{"compound": "ordered W0.75Mo0.25C", "space_group": "Imm2", "method": "PBEsol", "average DOS within approximately ±0.2 eV of the Fermi level [states/eV per atom]": 0.163, "Hill shear modulus [GPa]": 287.2, "E_VRH [GPa]": 695.1, "Hill-averaged Poisson ratio": 0.210, "vL (polycrystal) [km s⁻¹]": 7.457, "polycrystalline transverse sound velocity [km s⁻¹]": 4.517}
{"compound": "ZrTaSnSe6", "space_group": "Cm", "method": "rVV10", "average DOS within approximately ±0.2 eV of the Fermi level [states/eV per atom]": 0.304}
{"compound": "La2Pd2Cu", "space_group": "Immm", "system": "(100) surface, 9.1 Å film", "method": "HSE06", "average DOS within approximately ±0.2 eV of the Fermi level [states/eV per atom]": 0.652}
{"compound": "Y2PtIn", "space_group": "P4/mmm", "system": "(110)-oriented surface, film 12.5 angstroms in thickness", "method": "PBEsol", "average DOS within approximately ±0.2 eV of the Fermi level [states/eV per atom]": 0.745}